Computed values

Formula & Symmetry & Theory & Result & experimental value \\
\hline
AgZnVO4 & I-4 & r2SCAN & ρ$_{calc}$ 4.55 g/cm3; energy of cohesion 4.70 eV atom⁻¹ & - \\
YbBCO (Ba$_{2}$YbCu$_{3}$O$_{7}$) & - & r2SCAN & ρ$_{calc}$ 7.31 g/cm3; decomposition energy (negative if stable) 9 meV atom⁻¹; energy of cohesion 4.87 eV atom⁻¹; electronic DOS g(E$_{F}$) 0.20 per eV per atom & - \\
alpha-Sr$_{2}$VO$_{4}$ & I4/mmm, no. 139 & r2SCAN & ρ$_{calc}$ 5.27 g/cm3; decomposition energy (negative if stable) -8 meV atom⁻¹; energy of cohesion 5.85 eV atom⁻¹; electronic DOS g(E$_{F}$) 0.26 per eV per atom & - \\
Ba$_{2}$La$_{6}$O$_{11}$ & P$\bar{3}$m1, no. 164 & r²SCAN+rVV10 & ρ$_{calc}$ 6.50 g/cm3; decomposition energy (negative if stable) 20 meV atom⁻¹; energy of cohesion 6.75 eV atom⁻¹ & - \\
La2CoRuO6 & P21/c & r²SCAN+U & ρ$_{calc}$ 7.10 g/cm3; decomposition energy (negative if stable) -25 meV atom⁻¹ & - \\
Cu5Mn4F18 & C2 & r2SCAN & ρ$_{calc}$ 4.56 g/cm3; decomposition energy (negative if stable) 16 meV atom⁻¹; energy of cohesion 4.09 eV atom⁻¹ & - \\
PdVF$_{6}$ & P$\bar{1}$, no. 2 & r²SCAN+U & ρ$_{calc}$ 4.37 g/cm3 & - \\
RuBi2 & Pnnm & r²SCAN+rVV10 & ρ$_{calc}$ 12.11 g/cm3; decomposition energy (negative if stable) 64 meV atom⁻¹; energy of cohesion 3.87 eV atom⁻¹ & - \\
Hg$_{4}$Cd$_{6}$S$_{9}$ & C2, no. 5 & r2SCAN & ρ$_{calc}$ 5.96 g/cm3; decomposition energy (negative if stable) 23 meV atom⁻¹; energy of cohesion 2.40 eV atom⁻¹ & - \\
TbAsS & Pnma & r2SCAN & ρ$_{calc}$ 7.03 g/cm3; decomposition energy (negative if stable) -73 meV atom⁻¹; electronic DOS g(E$_{F}$) 0.00 per eV per atom & - \\
Ca$_{2}$Os$_{3}$B$_{5}$ & C2, no. 5 & PBE & ρ$_{calc}$ 8.28 g/cm3; decomposition energy (negative if stable) -115 meV atom⁻¹; energy of cohesion 6.39 eV atom⁻¹; electronic DOS g(E$_{F}$) 0.35 per eV per atom & - \\
NaLi$_{3}$BaTe$_{3}$ & Pmm2, no. 25 & PBEsol & ρ$_{calc}$ 4.29 g/cm3 & - \\
CaBiF$_{6}$ & R$\bar{3}$, no. 148 & r2SCAN & ρ$_{calc}$ 4.28 g/cm3; decomposition energy (negative if stable) 91 meV atom⁻¹; energy of cohesion 4.12 eV atom⁻¹ & - \\
NaAgF$_{3}$ & Cc, no. 9 & r2SCAN & ρ$_{calc}$ 4.33 g/cm3; decomposition energy (negative if stable) 18 meV atom⁻¹; energy of cohesion 3.29 eV atom⁻¹ & - \\
CaPtGa & Pnma, no. 62 & PBE & ρ$_{calc}$ 8.31 g/cm3; decomposition energy (negative if stable) -28 meV atom⁻¹; energy of cohesion 4.27 eV atom⁻¹; electronic DOS g(E$_{F}$) 0.59 per eV per atom & - \\
CsGaO$_{2}$ & I$\bar{4}$2d, no. 122 & r2SCAN & ρ$_{calc}$ 5.48 g/cm3; decomposition energy (negative if stable) 12 meV atom⁻¹; energy of cohesion 4.28 eV atom⁻¹ & - \\
K$_{2}$Ni$_{2}$TeO$_{6}$ & Cmcm, no. 63 & r²SCAN+U & ρ$_{calc}$ 4.67 g/cm3; decomposition energy (negative if stable) -38 meV atom⁻¹ & - \\
Ba$_{3}$ZnON$_{2}$ & P4/mmm, no. 123 & r2SCAN & ρ$_{calc}$ 5.60 g/cm3; decomposition energy (negative if stable) 9 meV atom⁻¹; energy of cohesion 4.07 eV atom⁻¹ & - \\
NbNBr & Pmmn, no. 59 & r²SCAN+rVV10 & ρ$_{calc}$ 5.36 g/cm3; decomposition energy (negative if stable) 26 meV atom⁻¹; energy of cohesion 5.53 eV atom⁻¹; electronic DOS g(E$_{F}$) 0.24 per eV per atom & - \\
Sc4Ir5In & P4/m & PBE & ρ$_{calc}$ 12.37 g/cm3; energy of cohesion 6.40 eV atom⁻¹; electronic DOS g(E$_{F}$) 0.17 per eV per atom & - \\
1T-MnO$_{2}$ & P$\bar{3}$m1, no. 164 & r²SCAN+U+rVV10 & ρ$_{calc}$ 4.60 g/cm3 & MnO2 (phase not stated): density 5026 kg/m³ (298 K) \\
CuBr & P6$_{4}$22, no. 181 & rev-vdW-DF2 & ρ$_{calc}$ 5.74 g/cm3; electronic DOS g(E$_{F}$) 0.004 per eV per atom & CuBr (zincblende, F-43m): density 5.169 g/cm³ (single crystal, 300 K, X-ray density) \\
hexagonal InGaO$_{3}$ & - & r2SCAN & ρ$_{calc}$ 6.71 g/cm3; energy of cohesion 4.72 eV atom⁻¹ & - \\
K2Zn2Te3 & Amm2 & r2SCAN & ρ$_{calc}$ 3.63 g/cm3; decomposition energy (negative if stable) 109 meV atom⁻¹; energy of cohesion 2.44 eV atom⁻¹ & - \\
Li$_{3}$Sr$_{2}$CaAs$_{3}$ & P$\bar{6}$m2, no. 187 & r2SCAN & ρ$_{calc}$ 3.70 g/cm3; decomposition energy (negative if stable) 59 meV atom⁻¹; energy of cohesion 3.27 eV atom⁻¹ & - \\
MnOF & C2/m, no. 12 & r²SCAN+U & ρ$_{calc}$ 4.46 g/cm3; decomposition energy (negative if stable) 11 meV atom⁻¹ & - \\
ordered Cd$_{0.5}$Zn$_{0.5}$B$_{2}$S$_{4}$ & P$\bar{4}$, no. 81 & r2SCAN & ρ$_{calc}$ 3.44 g/cm3; energy of cohesion 4.19 eV atom⁻¹ & - \\
W$_{3}$NiB$_{3}$H & Cmcm, no. 63 & r2SCAN & ρ$_{calc}$ 14.29 g/cm3; decomposition energy (negative if stable) 200 meV atom⁻¹; energy of cohesion 6.37 eV atom⁻¹; electronic DOS g(E$_{F}$) 0.38 per eV per atom & - \\
AgNiF$_{3}$ & C2/m, no. 12 & r²SCAN+U & ρ$_{calc}$ 5.70 g/cm3; decomposition energy (negative if stable) 47 meV atom⁻¹ & - \\
PbMgGe$_{2}$O$_{6}$ & R$\bar{3}$, no. 148 & r²SCAN+rVV10 & ρ$_{calc}$ 6.36 g/cm3; decomposition energy (negative if stable) 7 meV atom⁻¹; energy of cohesion 5.05 eV atom⁻¹ & - \\
CrFeBe$_{4}$ & F$\bar{4}$3m, no. 216 & r2SCAN & ρ$_{calc}$ 4.43 g/cm3; decomposition energy (negative if stable) 117 meV atom⁻¹; energy of cohesion 4.02 eV atom⁻¹; electronic DOS g(E$_{F}$) 0.38 per eV per atom & - \\
Ce$_{3}$Th$_{2}$O$_{10}$ & C2/m, no. 12 & r²SCAN+U & ρ$_{calc}$ 8.31 g/cm3; decomposition energy (negative if stable) 7 meV atom⁻¹ & - \\